Computed values

CsTlZn2Sb2 in P-3m1
functional: PET-OMat-S (machine-learned potential)
lowest optical phonon at the zone centre (negative if imaginary): 31.56 cm⁻¹

PtAg3 intermetallic in Pm-3m, No. 221, Al_Pt defect, 1 in 8
functional: r2SCAN+rVV10
substitution energy: -0.33 eV